[r2SCAN+rVV10 and r2SCAN] Ba2S3 [I41md]: frequency of the most intense IR-active phonon = 134 cm-1, highest infrared intensity among the vibrational modes = 306 km/mol, total intensity of the IR-active modes = 1271 km/mol, wavenumber of the highest-lying longitudinal polar phonon = 478 cm-1
[r²SCAN] lanthanum tantalate (LaTaO4) [P2/c, #13]: frequency of the most intense IR-active phonon = 631 cm-1, highest infrared intensity among the vibrational modes = 1294 km/mol, total intensity of the IR-active modes = 6341 km/mol, wavenumber of the highest-lying longitudinal polar phonon = 817 cm-1
[r2SCAN+rVV10 and PBEsol+U] MnZnBaTe3 [Cmcm, #63]: frequency of the most intense IR-active phonon = 103 cm-1, highest infrared intensity among the vibrational modes = 330 km/mol, total intensity of the IR-active modes = 1151 km/mol, wavenumber of the highest-lying longitudinal polar phonon = 197 cm-1
[r2SCAN+U+rVV10 and HSE06] Fe2Sr3O5Br2 [I4/mmm, #139]: frequency of the most intense IR-active phonon = 294 cm-1, highest infrared intensity among the vibrational modes = 3689 km/mol, total intensity of the IR-active modes = 8217 km/mol, wavenumber of the highest-lying longitudinal polar phonon = 803 cm-1
[r2SCAN and HSE06] ZnCu2CaBa2O6 [P4/mmm, #123]: frequency of the most intense IR-active phonon = 574 cm-1, highest infrared intensity among the vibrational modes = 2269 km/mol, total intensity of the IR-active modes = 6558 km/mol, wavenumber of the highest-lying longitudinal polar phonon = 816 cm-1
[r2SCAN+U and HSE06] ScMnO3 [P21/c, #14]: frequency of the most intense IR-active phonon = 476 cm-1, highest infrared intensity among the vibrational modes = 869 km/mol, total intensity of the IR-active modes = 4983 km/mol, wavenumber of the highest-lying longitudinal polar phonon = 766 cm-1
[r²SCAN] ZnAgAsO4 [I-4, #82]: frequency of the most intense IR-active phonon = 800 cm-1, highest infrared intensity among the vibrational modes = 1363 km/mol, total intensity of the IR-active modes = 3291 km/mol, wavenumber of the highest-lying longitudinal polar phonon = 865 cm-1
[r²SCAN] Cu2BaF8 [C2, #5]: frequency of the most intense IR-active phonon = 634 cm-1, highest infrared intensity among the vibrational modes = 470 km/mol, total intensity of the IR-active modes = 1817 km/mol, wavenumber of the highest-lying longitudinal polar phonon = 686 cm-1
[r2SCAN+U and HSE06] rutile-type vanadium(II) fluoride: frequency of the most intense IR-active phonon = 456 cm-1, highest infrared intensity among the vibrational modes = 386 km/mol, total intensity of the IR-active modes = 664 km/mol, wavenumber of the highest-lying longitudinal polar phonon = 566 cm-1
[r²SCAN] In2Ca2O5 [Ima2, #46]: frequency of the most intense IR-active phonon = 286 cm-1, highest infrared intensity among the vibrational modes = 1154 km/mol, total intensity of the IR-active modes = 5819 km/mol, wavenumber of the highest-lying longitudinal polar phonon = 670 cm-1
[r²SCAN] V2ZrCaO8 [I-4m2, #119]: frequency of the most intense IR-active phonon = 770 cm-1, highest infrared intensity among the vibrational modes = 6308 km/mol, total intensity of the IR-active modes = 13958 km/mol, wavenumber of the highest-lying longitudinal polar phonon = 979 cm-1
[r²SCAN] RbBeF3 [P212121]: frequency of the most intense IR-active phonon = 801 cm-1, highest infrared intensity among the vibrational modes = 386 km/mol, total intensity of the IR-active modes = 1525 km/mol, wavenumber of the highest-lying longitudinal polar phonon = 1016 cm-1